optB88-vdW//r2SCAN+rVV10 run on bare Cu(111) surface, tetrakis(dimethylamido)hafnium adsorbed on a full inhibitor layer of trichloro(propyl)silane (bound by Si(nPr)Cl3 → SiC3H7Cl2* + Cl*; 2.0 per nm²), A = 1.48 nm² per cell (remark: not checked against measurements) finished: energy change on adsorption of the intact molecule (negative if bound) = -0.93 eV
r2SCAN+rVV10 run on SiO₂(101) surface (α-cristobalite) bearing 4.9 OH/nm² as single silanols, reaction Al-O-H* + Hf(NMe2)4 → Al-O-Hf(NMe2)3* + HNMe2 (next cycle's ligand exchange; following O-H* + AlMe3 → O-AlMe2* + CH4 and then O-AlMe2* + H2O → O-AlMe(OH)* + CH4 and then O-AlMe(OH)* + H2O → O-Al(OH)2* + CH4; the grafted Al is bonded to one O and one OH of the surface), A = 1.63 nm² per surface cell (remark: other bonds change too) finished: zero-point energy correction to the activation energy from the adsorbed state = -0.10 eV, ZPE(TS) − ZPE(separated reactants) = -0.05 eV, ΔE_ZPE of the overall reaction, from separated reactants to separated products = 0.03 eV
B3LYP-D4/C-PCM run on fourth transition state in the aqueous cleavage of the Si-N bond of Si(NH2)2-NH in the ring Si(NH2)2NH(SiH2NH)2 (a cluster model of silicon nitride) by HF, 3 further explicit waters, etchant at 1 mol/L, associative path; at this point: Si-N breaks finished: Si–N distance to the leaving group = 2.457 angstrom, unsigned wavenumber of the imaginary mode = 157 cm^-1
HISS run on diamond cubic Si in Fd-3m, Mn on Si's site, net spin 2 μB at charge +1 and 3 μB at charge 0 (remark: may be a broken-symmetry spin state; the carrier changes its orbital on the way; from an extrapolated curve; such barriers missed their lab check, and real ones can be far lower) finished: classical electron-capture energy barrier from the crossing of the configuration-coordinate curves, initial charge +1 = 1.49 eV, classical hole capture barrier at charge 0 from the configuration coordinate diagram = 0.17 eV
one-shot HSE06 on r2SCAN+rVV10 orbitals and geometries run on a free-standing (101) film of 5 cation layers cut from tetragonal (P42/nmc) ZrO2, indexed on a 3.6 × 3.6 × 5.2 Å cell, with 3 H2O taken up on each face per 45 Å² cell (remark: not checked against measurements) finished: energy above the monoclinic bulk (space group P21/c), with H₂O referenced to the free molecule at 0 K = 104.2 meV per cation, ΔE_bulk of the parent phase relative to the m-phase (P21/c) = 96.6 meV per cation
ωB97M-V//ωB97X-D3(BJ) run on gas-phase reaction MoO2Br2 + SiF(OSiH3)3 → MoO(OSi(OSiH3)3)Br2F, second reactant: a molecular model of a fluoride; surface modeled: silica (remark: not checked against measurements; part of the path wasn't followed, so the barrier may be higher) finished: enthalpy barrier at 298 K with respect to the free reactants on the singlet potential energy surface = 79.2 kJ/mol
HSE06 on r2SCAN geometries run on low-density a-InGaZnO₄ (ρ = 4.75 g/cm³), O atom (bonded to 1 Ga and 2 Zn; 3.41 Å from the defect) at interstitial H (charge +1; as a hydroxyl; nearest metals Ga at 2.5 Å, Ga at 2.7 Å, In at 2.8 Å, Ga at 3.3 Å and Ga at 3.9 Å) (remark: such values missed their lab check; a learned potential made the glass; includes a lasting rearrangement of the glass) finished: electric quadrupole coupling constant C_Q of the O-17 nucleus = 4.62 MHz
HSE06 run on C in Fd-3m, Hg on C's site, in its lowest form at each charge (remark: the spin is unsure) finished: thermodynamic transition level ε(0/-1) relative to the valence band maximum at a hydrostatic volumetric strain of -1.5% = 2.782 eV, thermodynamic transition level ε(0/-1) relative to the valence band maximum at a hydrostatic volumetric strain of +1.5% = 2.739 eV, Ev-referenced 0/-1 charge-state transition energy at -2% biaxial strain in the (001) plane, most favourable orientation = 2.754 eV, Ev-referenced 0/-1 charge-state transition energy at +2% biaxial strain in the (001) plane, most favourable orientation = 2.398 eV, (0/-1) charge transition level above the VBM at -1% strain under uniaxial stress along [110], most favorable defect orientation = 2.693 eV, (0/-1) charge transition level above the VBM at +1% strain under uniaxial stress along [110], most favorable defect orientation = 2.746 eV